| Crystal | Space group | Case | Theory | Minimum optical phonon frequency ω<sub>min</sub> at the Γ point (imaginary modes negative) [cm-1] |
|---|---|---|---|---|
| Al1 Co1 Ir1 Ti1 | F-43m, No. 216 | - | PET-OMat-S (machine-learned potential) | 176.3 |
| Cu1 P1 S3 | P4<sub>2</sub>/mnm, No. 136 | uniaxially strained by +3.6% along [001], zero transverse strain | GGA-PBEsol | 39.19 |
| Co3 Hf1 | Pm-3m, No. 221 | lattice fixed to that of HfIr<sub>3</sub> | GGA-PBEsol | 48.23 |
| Pt1 Ru1 Sc2 | P4/mmm, No. 123 | - | r²SCAN | 126.4 |